{"formula": "SiCl2N(C(CH3)(NCH(CH3)2))(CH(CH3)2) adsorbed on Si-terminated NiSi2(111)", "xc": "rev-vdW-DF2", "net Bader charge of the adsorbate [e]": -0.49, "Δφ on adsorption at 1.54 nm² per adsorbate [eV]": -1.00, "highest harmonic vibrational frequency of the adsorbate [cm-1]": 3134}
{"formula": "clean (0001) surface of ruthenium", "case": "bis(dimethylamino)dimethylsilane adsorbed, 1.01 nm² cell", "xc": "transition-state theory on r2SCAN+rVV10", "kB T² d ln k_des/dT for molecular desorption at 250 °C [eV]": 2.03, "log10 of the attempt frequency for molecular desorption in s⁻¹ at 250 °C": 20.5, "base-10 logarithm of the rate constant for desorption of the intact molecule in s⁻¹ at 150 °C": -3.6, "base-10 logarithm of the rate constant for desorption of the intact molecule in s⁻¹ at 250 °C": 1.0, "base-10 logarithm of the rate constant for desorption of the intact molecule in s⁻¹ at 350 °C": 4.1, "base-10 logarithm of the rate constant for desorption of the intact molecule in s⁻¹ at 450 °C": 6.4}
{"formula": "a vacancy of O at the 180° domain wall on (010) in polar orthorhombic (Pca21) Hf0.5Zr0.5O2", "case": "with the tetragonal pattern kept and the polar layers in register, cations ordered in planes that alternate along c, charge +2, defect at (0.25, 0.25, 0.25) of the non-polar parent's cell, 4-fold O site, one defect per 53 Å² of wall, wall moving with oxygen staying in its cation tetrahedron", "xc": "r2SCAN on r2SCAN+rVV10 geometries", "remark": "not checked against measurements", "activation energy for motion of an equal area of pristine domain wall [eV]": 0.158}
{"formula": "heavily cerium-doped β-Ga2O3 (C2/m) with dopants occupying 8.33% of the gallium sites (3.2×10²¹ atoms/cm³)", "case": "periodic array of neutral dopants, site beside 6 O, at the undoped r2SCAN lattice, no spin-orbit coupling", "xc": "r2SCAN", "remark": "not checked against measurements; dopant states pin the Fermi level, so the carrier count is an estimate", "mean energy of the second-lowest majority-spin Ce f level in the conduction band (above the valence band edge) [eV]": 5.37, "bottom of the second-lowest majority-spin Ce f level in the conduction band (above the valence band edge) [eV]": 4.86, "top of the second-lowest majority-spin Ce f level in the conduction band (above the valence band edge) [eV]": 5.76, "filling of the second-lowest majority-spin Ce f level in the conduction band [%]": 0.0, "share on Ce of the second-lowest majority-spin Ce f level in the conduction band [%]": 92}